When a magnesium dopant on an yttrium site in IrY3O6 in No. 148 is calculated with r²SCAN with HSE06 band edges (remark: further charges may be stable), the number of singly occupied orbitals in the 0 charge state is 1 and the number of singly occupied orbitals in the -1 charge state is 0.00.

We ran r²SCAN+rVV10 with HSE06 band edges on a fluorine dopant on a sulfur site in AlPS4 in No. 112 and found that its number of singly occupied orbitals in the +1 charge state is 0.00, its number of singly occupied orbitals in the 0 charge state is 1 and its number of singly occupied orbitals in the -1 charge state is 0.00.

We ran r²SCAN with HSE06 band edges on a sulfur interstitial in ZnCdS2 in No. 115 and found that its number of singly occupied orbitals in the +1 charge state is 1 and its number of singly occupied orbitals in the 0 charge state is 0.00.

When a silicon dopant on a phosphorus site in Cd3Ag2P10 in No. 160 (site 3a at 0 0 0.53) is calculated with r²SCAN with HSE06 band edges, the number of singly occupied orbitals in the 0 charge state is 1 and the number of singly occupied orbitals in the -1 charge state is 0.00.

We ran r²SCAN with HSE06 band edges on a vacant barium site in BaGeTeO6 in No. 188 and found that its number of singly occupied orbitals in the +4 charge state is 0.00, its number of singly occupied orbitals in the +3 charge state is 1, its number of singly occupied orbitals in the +2 charge state is 0.00, its number of singly occupied orbitals in the -1 charge state is 1 and its number of singly occupied orbitals in the -2 charge state is 0.00.

We ran r²SCAN with HSE06 band edges on a vacant oxygen site in ZnMg5O6 in No. 12 (site 8j at 0.25 0.17 0.25) (remark: further charges may be stable) and found that its number of singly occupied orbitals in the +2 charge state is 0.00, its number of singly occupied orbitals in the +1 charge state is 1 and its number of singly occupied orbitals in the 0 charge state is 0.00.

When O vacancy in Sr3SbBO3 in P63/mmc is calculated with r²SCAN with HSE06 band edges, the number of singly occupied orbitals in the +2 charge state is 0.00, the number of singly occupied orbitals in the +1 charge state is 1 and the number of singly occupied orbitals in the 0 charge state is 0.00.

We ran r²SCAN with HSE06 band edges on a vacant zinc site in Zn3TeS2 in No. 9 (site 4a at 0.04 0.24 0.5) and found that its number of singly occupied orbitals in the +2 charge state is 0.00, its number of singly occupied orbitals in the -1 charge state is 1 and its number of singly occupied orbitals in the -2 charge state is 0.00.

When an oxygen dopant on a bismuth site in Bi2Mg2Sr in No. 164 is calculated with r²SCAN+rVV10 with HSE06 band edges, the number of singly occupied orbitals in the +1 charge state is 0.00, the number of singly occupied orbitals in the 0 charge state is 1 and the number of singly occupied orbitals in the -1 charge state is 0.00.

We ran r²SCAN with HSE06 band edges on a fluorine dopant on an oxygen site in Mo2ScCsO8 in No. 164 (site 2d at 1/3 2/3 0.06) (remark: further charges may be stable) and found that its number of singly occupied orbitals in the +1 charge state is 0.00 and its number of singly occupied orbitals in the 0 charge state is 1.

We ran r²SCAN with HSE06 band edges on a fluorine dopant on an oxygen site in SrBa2SeO6 in No. 225 and found that its number of singly occupied orbitals in the +1 charge state is 0.00, its number of singly occupied orbitals in the 0 charge state is 1 and its number of singly occupied orbitals in the -1 charge state is 0.00.

We ran r²SCAN with HSE06 band edges on C on O's site in Cd3(AsO4)2 in P21/c (site 4e at 0.12 0.56 0.11) (remark: further charges may be stable) and found that its number of singly occupied orbitals in the +4 charge state is 0.00, its number of singly occupied orbitals in the +2 charge state is 0.00, its number of singly occupied orbitals in the +1 charge state is 1 and its number of singly occupied orbitals in the 0 charge state is 0.00.

When Zn on Ca's site in Ca3Zn3Te2O12 in Ia-3d is calculated with r²SCAN with HSE06 band edges, the number of singly occupied orbitals in the +1 charge state is 1 and the number of singly occupied orbitals in the 0 charge state is 0.00.

When an arsenic interstitial in AlIn2As3 in No. 119 is calculated with r²SCAN+rVV10 with HSE06 band edges, the number of singly occupied orbitals in the +2 charge state is 1, the number of singly occupied orbitals in the +1 charge state is 0.00 and the number of singly occupied orbitals in the 0 charge state is 1.

We ran r²SCAN with HSE06 band edges on a vacant selenium site in chalcopyrite GaCuSe2 in No. 122 and found that its number of singly occupied orbitals in the +2 charge state is 0.00, its number of singly occupied orbitals in the 0 charge state is 0.00, its number of singly occupied orbitals in the -1 charge state is 1 and its number of singly occupied orbitals in the -2 charge state is 0.00.

We ran r²SCAN+rVV10 with HSE06 band edges on a tellurium-on-mercury antisite in Zn2HgTe3 in No. 9 and found that its number of singly occupied orbitals in the +2 charge state is 0.00, its number of singly occupied orbitals in the +1 charge state is 1, its number of singly occupied orbitals in the 0 charge state is 0.00, its number of singly occupied orbitals in the -1 charge state is 1 and its number of singly occupied orbitals in the -2 charge state is 0.00.

When Al on Ti's site in Ba2HfTiO6 in P4mm is calculated with r²SCAN with HSE06 band edges, the number of singly occupied orbitals in the +1 charge state is 0.00, the number of singly occupied orbitals in the 0 charge state is 1 and the number of singly occupied orbitals in the -1 charge state is 0.00.

We ran r²SCAN with HSE06 band edges on a tin dopant on a bismuth site in Bi2BaB4O10 in No. 14 (site 4e at 0.27 0.65 0.63) and found that its number of singly occupied orbitals in the +1 charge state is 0.00, its number of singly occupied orbitals in the 0 charge state is 1 and its number of singly occupied orbitals in the -1 charge state is 0.00.

When a sulfur dopant on a fluorine site in tilasite (CaMgAsO4F) is calculated with r²SCAN with HSE06 band edges (remark: further charges may be stable), the number of singly occupied orbitals in the +3 charge state is 0.00, the number of singly occupied orbitals in the +1 charge state is 0.00, the number of singly occupied orbitals in the 0 charge state is 1 and the number of singly occupied orbitals in the -1 charge state is 0.00.

We ran r²SCAN with HSE06 band edges on a carbon-on-oxygen antisite in Al4CO4 in No. 36 (site 4a at 0 0.2 0.84) and found that its number of singly occupied orbitals in the -2 charge state is 0.00.

We ran r²SCAN+rVV10 with HSE06 band edges on Si on Ga's site in GaPoBr in P21/c and found that its number of singly occupied orbitals in the +1 charge state is 0.00, its number of singly occupied orbitals in the 0 charge state is 1 and its number of singly occupied orbitals in the -1 charge state is 0.00.

We ran r²SCAN+rVV10 with HSE06 band edges on a manganese dopant on an indium site in zinc blende InAs and found that its number of singly occupied orbitals in the 0 charge state is 4 and its number of singly occupied orbitals in the -1 charge state is 5.

When Al on Ti's site in Ba2TiO4 in P21/c is calculated with r²SCAN with HSE06 band edges (remark: further charges may be stable), the number of singly occupied orbitals in the 0 charge state is 1 and the number of singly occupied orbitals in the -1 charge state is 0.00.

We ran r²SCAN with HSE06 band edges on a chromium dopant on a zinc site in Zn2CuCa2P3 in No. 194 (remark: further charges may be stable) and found that its number of singly occupied orbitals in the 0 charge state is 4 and its number of singly occupied orbitals in the -1 charge state is 5.